Calculated properties

DD-PBE0 on HSE06 geometries gives a Si_Al-Hf_Al pair in theta-Al2O3 (No. 12) (charge +1, spin 1/2, on the Al site with 4 O at a mean 1.77 Å and the Al site with 6 O at a mean 1.93 Å, about Cs symmetry, nucleus: Al with 6 O at 1.84 to 2.01 Å, 4.38 Å from the atom with the most spin) (remark: this charge is never the stable one; the sign means little, as η is near 1) a ²⁷Al CQ of -4.62 MHz.
DD-PBE0 on HSE06 geometries gives a Zn_Al-C_N pair in AlN (charge -1, spin 1/2, about C3v symmetry, nucleus: Al with 3 N at 1.89 to 1.92 Å and 1 C at 1.91 Å, 1.91 Å from the atom with the most spin, mean of 3 alike) a ²⁷Al CQ of -7.97 MHz and a Voronoi atomic spin population ρ of 0.010 electrons.